crystal; case; functional; remark; binding energy to a neighbouring Ru vacancy (positive if they attract) [eV]
Zn substituted at the Ru position in non-crystalline Ru46W28N26; avg. over sites; RPBE on r2SCAN geometries; "not checked against measurements; a learned potential made the glass; only 2 sites gave a value; sites were chosen for an easy hop of the host's atom"; 0.32